Simulation summary

compound; case; theory; remark; arithmetic mean of the F-Rh ICOHP over added F atoms bonded to 2 Rh [eV]; mean F-Rh bond order (ICOBI) for added F bonded to 2 Rh
initially bare Rh(111), after adsorbing 24.1 F per nm²; 0.75 nm² cell; r2SCAN+rVV10; "a rebuilt layer, which a real surface needn't reach; from a provisional projection; r2SCAN+rVV10's magnetism here may be an artefact"; -2.58; 0.35